First-principles data

Calculations on a neutral S atom on C's site in H/diamond(110) (cell cross-section 1.07 nm² parallel to the surface) with RPBE//r2SCAN+rVV10 (remark: r2SCAN+rVV10 missed its lab check; a carrier lies partly on the slab's underside; its electronic state is in doubt; the reference's carrier lies at the surface, so it depends on that one's depth) yield an energy change on moving the solute from the fifth atomic layer to the top atomic layer (negative if favourable) of -5.89 eV, a segregation energy from the fifth to the third atomic layer (negative if favorable) of -0.66 eV and a segregation energy from layer 5 to layer 4, negative if favorable of -0.13 eV.